PET-OMat-S (machine-learned potential) predicts that Sr3VMnO8 (space group R3m) ((0001) biaxial strain, ε = +1%) has a volume of 14.7 Å3/atom.